Calculated properties

[HISS] regular Hf-O bond near the a-HfO2/a-InGaZnO4 interface, 2.4 Å into the amorphous HfO2 from interface 1, total charge 0, reaction: among the atoms of Hf-O + H2, a step that breaks O-H, Hf-H, Hf-O, Hf-H, Hf-O, Hf-O, Hf-O and Hf-O and forms Zn-O, O-Hf, O-H, Hf-O, Hf-O, Hf-O and O-H (remark: one path at one site in one model; an end point may not be fully relaxed; not checked against measurements): initial-state energy relative to the isolated neutral site and gas-phase H2 = 1.20 eV